DFT results

Crystal	Space group	System	Functional	Remark	Result
SnV$_2$S$_6$	C2/m	spins ferromagnetic	rev-vdW-DF2	doubtful: the average over energy may be far from the value at the Fermi level itself, and can even change the other way	mean density of states in a window of roughly ±0.4 eV centred on E$_F$ 0.532 states/eV per atom
MgIr$_2$C$_6$	Cmmm	-	LDA	-	mean density of states in a window of roughly ±0.4 eV centred on E$_F$ 0.587 states/eV per atom
SrFeRhAs$_2$	C2	-	HISS	-	mean density of states in a window of roughly ±0.4 eV centred on E$_F$ 0.277 states/eV per atom
MnNiSn	Cmcm	-	vdW-DF	-	mean density of states in a window of roughly ±0.4 eV centred on E$_F$ 0.685 states/eV per atom; spin polarization near the Fermi level -37.60 %; highest spin magnetic moment among all atomic sites 3.476 μ_B
RhCu11	C2/m	-	BLYP	-	mean density of states in a window of roughly ±0.4 eV centred on E$_F$ 0.395 states/eV per atom
SrFeCr$_2$O$_8$	P$\bar{3}$m1	-1% uniaxial strain along [11-20]	LDA	-	mean density of states in a window of roughly ±0.4 eV centred on E$_F$ 0.265 states/eV per atom; spin polarization near the Fermi level -98.38 %; highest spin magnetic moment among all atomic sites 3.490 μ_B
Ga$_2$Sn$_4$BiAs	Aem2	+3.6% biaxial strain in the (001) plane	LDA	-	mean density of states in a window of roughly ±0.4 eV centred on E$_F$ 0.196 states/eV per atom
Mo$_4$Mn$_5$CrFe$_2$	C2/m	-	LDA	-	mean density of states in a window of roughly ±0.4 eV centred on E$_F$ 1.207 states/eV per atom